| formula | theory | remark | copper vacancy formation energy [eV] | energy of formation of a Cu self-interstitial [eV] |
|---|---|---|---|---|
| Cu self-diffusion along the Σ19 (331)[1-10] symmetric tilt grain boundary in fcc Cu | DFT-PBEsol | the same calculation in r2SCAN missed its lab check | 0.90 | 0.81 |